Compound & Symmetry & System & Theory & Result \\
\hline
WTeO6 & P6/mmm, hexagonal & +1.2% biaxial strain in the (11-20) plane & r2SCAN meta-GGA & energy relative to the unstrained cell 5.723 meV/atom; mean in-plane stress, positive in tension 5.480 GPa \\
orthorhombic ZnSiN2 & - & +5.4% shear strain between [100] and [010] & MACE-MPA-0 (machine-learned potential) & energy relative to the unstrained cell 11.84 meV/atom; shear stress 6.604 GPa \\
GeSiO4 & P-421m & +1.6% biaxial strain in the (001) plane, other dimensions held & PET-OMAD-S (machine-learned potential) & energy relative to the unstrained cell 6.684 meV/atom; mean in-plane stress, positive in tension 7.328 GPa \\
FeCo2B & Pnma & +1% biaxial strain in the (100) plane & MACE-MPA-0 (machine-learned potential) & energy relative to the unstrained cell 1.855 meV/atom; mean in-plane stress, positive in tension 3.110 GPa \\
AgSbGa2S5 & - & 2D sheet, -1% biaxial strain in its plane & r2SCAN meta-GGA & energy relative to the unstrained cell 1.761 meV/atom; mean in-plane stress, positive in tension -1.603 N/m \\
NaLaTi2O6 (sodium lanthanum titanium oxide) & P4/mmm, tetragonal & +1% biaxial strain in the (100) plane & PET-OMAD-S (machine-learned potential) & energy relative to the unstrained cell 2.531 meV/atom; mean in-plane stress, positive in tension 3.401 GPa \\
RhPdAs (rhodium palladium arsenide) & P4/nmm, tetragonal & -0.8% uniaxial strain along [100] & PET-OMat-S (machine-learned potential) & energy relative to the unstrained cell 0.384 meV/atom; uniaxial stress, positive in tension -0.903 GPa \\
InBiSe2 (indium bismuth selenide) & R3m, rhombohedral & +1.5% uniaxial strain along [1-100], other dimensions held & DFT-LDA & energy relative to the unstrained cell 1.160 meV/atom; uniaxial stress, positive in tension 0.900 GPa \\